[r2SCAN+rVV10] polar orthorhombic (Pca21) Hf0.5Zr0.5O2 with Ti on 12.5% of the cation sites, in-plane cell vectors of the polar phase's (111) plane scaled by 0% biaxial strain, own orientation of lowest energy, one special quasi-random Hf14Zr14Ti4O64 cell: average Bader charge per Ti atom = 2.36 e, average Bader charge per Hf atom = 2.73 e, average Bader charge per Zr atom = 2.69 e, average Bader charge per O atom = -1.33 e